r2SCAN + a Boltzmann size-effect model run on C49 zirconium disilicide, monocrystalline with (011) top facet, current flow along [100], zero surface specularity (remark: not checked against measurements; its bulk resistivity comes from a calculation that missed its lab check) finished: resistivity of a 5 nm wide square wire at 295 K = 57.4 micro-ohm cm, resistivity of a 10 nm wide square wire at 295 K = 36.1 micro-ohm cm, resistivity of a 20 nm wide square wire at 295 K = 24.9 micro-ohm cm
r2SCAN+rVV10 run on lithium adatom on a free-standing trigonal-prismatic (2H) WS2 monolayer (remark: depends on the cell's size; not checked against measurements) finished: formation energy of the neutral defect relative to bulk bcc Li = 0.05 eV
HSE06 ΔSCF on r2SCAN+rVV10 geometries run on bare anatase TiO2(101), surface Ti atom (bonded to 5 O, and to N of the adsorbate; 0.5 Å below the adsorbate-free surface's top heavy atom) beside the adsorbed product of the step Hf(NMe2)4 → Hf(NMe2)3* + NMe2*, coverage 0.86 per nm² (remark: its lab check passed, but had no case like this; its calibration, in a metal, may not carry over; the product may have lower forms; less sure, as electrons probably drifted into a level that the hole pulls down; less sure for a transition metal in a compound) finished: Ti 2p3/2 core-level binding energy (CLBE, from the surface's pre-adsorption vacuum level, aligned to one measured peak) = 462.87 eV
r²SCAN run on ZnO in P63mc, Cd on Zn's site at the inversion domain boundary of the type IDB* on (10-10), charge 0 finished: Bader charge of Cd at the site nearest the fault plane = 1.22 e, d_NN(Cd), site closest to fault plane = 2.14 Å, net atomic charge of Cd from Bader analysis, far from the fault = 1.22 e, Cd nearest-neighbour distance far from the fault plane = 2.16 Å, relaxation volume at a bulk-like site far from the fault plane = 7.6 Å3